formula; system; functional; remark; result
Gd-doped polar orthorhombic HfO2 (Pca2₁) with Gd on 6.25% of cation sites and charge-compensating vacancies on 1.56% of O sites; zero stress, one Hf30Gd2O63 SQS supercell, coherent switching path through the t-phase; r2SCAN+rVV10; the tetragonal structure is distorted; "mean anion displacement relative to the cations 0.537 Å; Z* of an anion averaged over its travel -1.94 e"
gas-phase reaction WCl2(OiPr)4 → WCl(OiPr)4 + Cl; -; a collision-limit estimate on ωB97M-V//PBE0-D3(BJ); not checked against measurements; "log10 of the upper-bound first-order rate constant (s⁻¹) in the high-pressure limit at 200 °C -17.3; log10 of the upper-bound first-order rate constant (s⁻¹) in the high-pressure limit at 300 °C -11.3; log10 of the upper-bound first-order rate constant (s⁻¹) in the high-pressure limit at 400 °C -7.1"
Ir(111)-(2×2) with 0.25 ML of O in fcc sites; Mg atom (bonded to 6 C, and to O and Ir of the surface) of intact adsorbed MgCp2, adsorbate coverage of 0.98 per nm²; RPBE ΔSCF on r2SCAN+rVV10 geometries; "its lab check passed, but had no case like this; partly dissociated, with a bond stretched by over 18%; its calibration, in a metal, may not carry over"; Mg 2p3/2 core-electron binding energy (CEBE) from E_F on a scale anchored to one measured line 50.68 eV
unsupported 8-cation-layer (001) slab cleaved from ferroelectric o-Hf0.5Zr0.5O2 (Pca21); polar axis [001], Hf planes alternating with Zr planes, adsorbed F⁻ (positive face) and F on O sites (negative face), each at a coverage of 1 per 26 Å²; r2SCAN+rVV10; not checked against measurements; "deviation of the cation interplanar spacing d_1,2 from its bulk value (planes indexed from the surface with positive polarization charge) -5.4 %; deviation of the cation interplanar spacing d_2,3 from its bulk value (planes indexed from the surface with positive polarization charge) -0.8 %; deviation of the cation interplanar spacing d_3,4 from its bulk value (planes indexed from the surface with positive polarization charge) -0.5 %; deviation of the cation interplanar spacing d_4,5 from its bulk value (planes indexed from the surface with positive polarization charge) -0.1 %; deviation of the cation interplanar spacing d_5,6 from its bulk value (planes indexed from the surface with positive polarization charge) -0.2 %; deviation of the cation interplanar spacing d_6,7 from its bulk value (planes indexed from the surface with positive polarization charge) 0.5 %"